La2MgPt2Al3 [Cm]; r²SCAN; CIELAB lightness L*: 80; a* value: 0.00; b* value: 3; CIELAB chroma C*: 3